First-principles data

Rb<sub>2</sub>CaMgF<sub>6</sub> in No. 225 was studied in GGA-PBEsol, where its modulus of rigidity (Hill average) equals 35.27 GPa, its Young's modulus E in the Hill approximation equals 89.05 GPa, its stiffness matrix element C11 equals 123.5 GPa, its stiffness matrix element C12 equals 31.93 GPa and its stiffness matrix element C44 equals 29.59 GPa.

Within r2SCAN meta-GGA, MgSnZn<sub>3</sub>O<sub>5</sub> in No. 44 is found to have a volumetric mass density of 5.342 g/cm^3, an average nearest-neighbour interatomic distance of 2.009 Å, a unit-cell parameter a of 3.278 Å, a cell length b of 3.304 Å, a c-axis lattice parameter of 24.06 Å and a mean bond length between the Sn site and its 4 nearest neighbours of 2.311 Å.

Hf4Cr in I4/m was studied in HSE06 hybrid DFT, where its lowest q = 0 optical phonon frequency ν<sub>opt</sub> (minus sign if imaginary) equals 53.26 1/cm.

Within HSE06 hybrid DFT, CaPN in No. 11 (on the lattice of CaAsN) is found to have a lowest q = 0 optical phonon frequency ν<sub>opt</sub> (minus sign if imaginary) of 125.5 1/cm.

Ag2HgSnSeS3 in Cm was studied in BEEF-vdW, where its average volume per atom equals 27.1 A^3/atom.

HgAsP in No. 160 was studied in HSE06 hybrid DFT, where its computed band-gap energy equals 0.56 eV.

HfZrO<sub>4</sub> in No. 7 (+1% biaxial strain in the (001) plane, other dimensions held) was studied in SCAN, where its computed minimum direct band gap equals 4.624 eV.

Within HSE06 hybrid DFT, Pb2SnS3 in Immm (+1.5% biaxial strain in the (010) plane, other dimensions held) is found to have a computed minimum direct band gap of 0.497 eV, a strain-induced change in total energy of 5.348 meV/atom and an average in-plane stress (σ<sub>xx</sub> + σ<sub>yy</sub>)/2 (tensile > 0) of 2.106 GPa.

ilmenite-type MgGeO<sub>3</sub> in No. 148 was studied in HSE06+BSE, where its refractive index n at 589 nm with electron-hole interaction equals 1.931. Experimentally, MgGeO3 (phase not stated) has a refractive index of 1.755 (at 589 nm, middle principal value).

LiNbO3-type ZnGeO<sub>3</sub> was studied in HLE17, where its computed band-gap energy equals 2.35 eV.

PdCuS<sub>2</sub> in No. 53 (on the lattice of PtCuS2) was studied in r2SCAN meta-GGA, where its intrinsic resistivity at 300 K equals 31.2 μΩ cm.

Within HSE06 hybrid DFT, Ca8CdPd3 in P422 is found to have a computed band-gap energy of 0.00 eV.

Mg<sub>3</sub>VO<sub>4</sub> in No. 13 (-3.6% biaxial strain in the (100) plane) was studied in GW (G₀W₀@r²SCAN), where its computed band-gap energy equals 3.62 eV.

Mg2CaBN3 in P63/mmc was studied in MACE-MPA-0 (machine-learned potential) (remark: without LO-TO splitting), where its highest optical phonon frequency at Γ equals 1779 1/cm.

Sn<sub>2</sub>SeTe in No. 59 (on the lattice of Pb2SeTe) was studied in GGA-PBEsol, where its computed band-gap energy equals 0.00 eV.

Within BLYP, TaRhNi<sub>4</sub> in No. 216 (-0.75% biaxial strain in the (001) plane) is found to have a density of states N(E) averaged over approximately E<sub>F</sub> ± 0.2 eV of 1.210 states/eV per atom, a strain-induced change in total energy of 1.514 meV/atom and an average in-plane stress (σ<sub>xx</sub> + σ<sub>yy</sub>)/2 (tensile > 0) of -2.518 GPa.